DFT results

LAK on r²SCAN geometries predicts that an O atom (bonded to 1 In and 2 Ga; 2.68 Å from the defect) at interstitial H (charge -1; as a hydroxyl; nearest metals Ga at 2.5 Å, Zn at 2.5 Å, In at 2.6 Å, In at 2.6 Å and Zn at 3.3 Å) in a-InGaZnO4 obtained at a quenching rate of 3 K ps⁻¹ (remark: such values missed their lab check; a learned potential made the glass; it may ionize in a larger cell; metals trap two of the electrons, and in HSE06 such forms are almost never as stable as charge +1) has a quadrupole coupling C_Q of ¹⁷O of 5.33 MHz.
HSE06 ΔSCF on r²SCAN+rVV10 geometries predicts that a C atom (in C3H10HfNO2; bonded to 3 H and C) of the adsorbed product of the step O-Hf(NEtMe)2(OH)* + H2O → O-Hf(NEtMe)(OH)2* + HNEtMe (earlier: Hf(NEtMe)4 binds at O-H and loses NEtMe as HNEtMe, then H2O replaces the grafted group's NEtMe with OH, releasing HNEtMe) on α-cristobalite SiO2(101) slab with single (Q3) silanols at a coverage of 4.9 nm⁻² (at a coverage of 0.61/nm²) (remark: its lab check passed, but had no case like this; the product may have lower forms) has a core-level C 1s binding energy (from the vacuum level of the adsorbate-free surface, calibrated to one measured line) of 290.32 eV.
r2SCAN predicts that a recoiling N atom in Si3N4 (β-Si3N4 structure, off the threefold axes, bonded to 3 Si, 182-atom cell at 0 K, kicked about 3° off [11-20], 60° from pointing at a bonded neighbour, on a line that passes 1.4 Å from the N atom 2.5 Å ahead, one trajectory after a recoil of 24.8 eV) (remark: not checked against measurements) has a potential energy over the perfect crystal's (at the trajectory's highest frame) of 20.02 eV.
PBEsol + Boltzmann transport gives hcp Ru(10-11) with a flat, clean surface (cut with its top layer 1.71 Å above the next, primitive surface cell) (remark: the same calculation in r2SCAN missed its lab check) a diffuseness 1 - p of electron scattering (share of drift momentum lost, 0 if specular) of 0.434, an added resistivity times thickness per surface of a thick film (averaged over current directions) of 3.93 μΩ cm nm, an added resistivity times thickness per surface of a thick film (current along [1-210]) of 3.69 μΩ cm nm, an added resistivity times thickness per surface of a thick film (current along [10-1-2]) of 4.17 μΩ cm nm, a diffuseness 1 - p of electron scattering (share of drift momentum lost, 0 if specular) (before relaxation) of 0.466 and an added resistivity times thickness per surface of a thick film (if it were fully diffuse) of 9.05 μΩ cm nm.
RPBE//rev-vdW-DF2 predicts that the CHCO* fragmentation step giving CH* + CO* on an Mo(321) slab (remark: not checked against measurements) has a reaction energy (each species adsorbed separately) of -0.04 eV.
ωB97X-D3(BJ) predicts that gaseous LaCl3(AsH3)⁻ (doublet, anion of: (arsine)trichlorolanthanum) has a Hirshfeld spin population on the arsine ligand of 0.16.
r²SCAN+rVV10 predicts that acetic acid adsorbed on aminated monoclinic HfO2(001), with 3.8 bridging NH2 and 3.8 bridging OH per nm² (undissociated, 0.95 molecules/nm²) (remark: not checked against measurements; the surface is metastable, as it has a lower form; at best metastable, as a reacted form is lower in r2SCAN+rVV10; a bond of the surface opens) has an adsorption energy (negative if bound) of -1.19 eV.
ωB97M-V//ωB97X-D3(BJ) gives the electron-induced dipolar dissociation of gaseous BCl2(NSi2H6) into Cl⁻ and BCl(NSi2H6)⁺ (remark: not checked against measurements) a thermochemical threshold energy at 0 K of 7.70 eV.
r²SCAN+rVV10 predicts that the reaction Al-O + HF → Al-F + H-O of one molecule with one Al-O bond in a-HfAl2O5 (unreacted host alone, one representative scissile bond (1.84 Å), target Al centre bound to 6 O, leaving-group O bound to 3 Al at 98° and 105° to the scissile bond) (remark: a learned potential made the glass) has a Bader charge of the attacked Al of 2.52 e and a Bader charge of the leaving O of -1.65 e.
r2SCAN gives the arsenic–nitrogen complex (As_Si–N_i) in silicon (charge 0, Cs symmetry, local vibrational mode: the 2nd highest of 3) a harmonic wavenumber of 667 cm-1, a harmonic wavenumber (64-site cell, one k-point) of 676 cm-1, a harmonic wavenumber (¹⁵N in place of ¹⁴N at the defect's N) of 655 cm-1 and a harmonic wavenumber (³⁰Si in place of ²⁸Si at a Si 1.73 Å from the defect's N) of 660 cm-1.
optB88-vdW//rev-vdW-DF2 gives adsorbed CH3NCH on Ir(111) (remark: the same calculation in rev-vdW-DF2 missed its lab check) a formation energy (against CH4(g), NH3(g) and H2(g)) of 1.35 eV.